DFT results

1. amorphous SiO2 with 4.1 OH per nm², band of the bend of OH bonded to Si (mixed with the Si-O stretch of OH bonded to Si; motion of the slab's own bonds; the 2nd highest in wavenumber of 4 such; one mode per cell) at the reacting site before the step O-H* + SiMe3(NMe2) → O-SiMe2(NMe2)* + CH4, 1.5 nm² cell: r2SCAN+rVV10 (remark: not checked against measurements; one small patch, and a learned potential made the glass) IR intensity per cell with the field normal to the surface 1.9 km/mol
2. V_O in a-InGaZnO4, mean over 8 sites with 1 In + 1 Ga + 1 Zn around the O site, Fermi level at the conduction band minimum, against ½O2: HSE06 hybrid DFT (remark: a learned potential made the glass; not checked against measurements; some of its traps are shallow in r2SCAN, and may ionise in a larger cell) formation energy in charge state 0 3.61 eV